DFT results

IrMn in #123, [110], [001] shear strain component = +3.6% by PBEsol → ⟨d_NN⟩ 2.550 Å, minimum distance from Mn to its nearest neighbors 2.550 Å, longest center-to-vertex distance in the Mn coordination polyhedron 2.660 Å
Mg2O5Te in #63 by mTASK → threshold energy for strong absorption (10 per micrometer) 5.425 eV, optical reflectivity at a wavelength of 589 nm 6.054 %, n(589 nm) 1.653, extinction coefficient at 589 nm 0.000, n(193 nm) 1.698, extinction coefficient at 193 nm 0.436
TaMn2Ga in P4/mmm, +2.4% biaxial strain in the (001) plane by PBEsol → lattice strain perpendicular to the (001) planes -2.918 %
Cu4PdU in #216 by r²SCAN → E_f -0.1 eV atom⁻¹
murdochite-type Mg6MnO8, [001] axis strained by +1%, remaining dimensions unchanged by PBEsol+SOC → net magnetic moment μ 0.2 μB per atom
AgInAl5 in P4/mmm by HSE06 → E_f 0.1 eV atom⁻¹
C4H8N3O4P in #1, at p = 3 GPa by LDA → calculated energy band gap 3.2 eV
Cs6F2O8STe in #216, (111)-plane biaxial strain: +3% by PET-OMAD-S (machine-learned potential) → atomic volume 25 Å3/atom
Co12Ga3Ir in #123 by r²SCAN → net magnetic moment μ 1.3 μB per atom
scheelite-type calcium selenate, with the lattice vectors of CaMoO4 by SCAN → CBM effective mass 0.53 m₀
TiNb2 in Cmcm, -2% biaxial strain in the (100) plane by r²SCAN → longest center-to-vertex distance in the Ti coordination polyhedron 3.423 Å, lattice strain perpendicular to the (100) planes 2.430 %
tungsten disulfide, two-dimensional crystal by r²SCAN → lattice parameter a 3.183 Å, ⟨d_NN⟩ 2.410 Å, vertical height h between the lowest and highest atoms 3.119 Å, minimum distance from S to its nearest neighbors 2.410 Å, longest center-to-vertex distance in the S coordination polyhedron 2.410 Å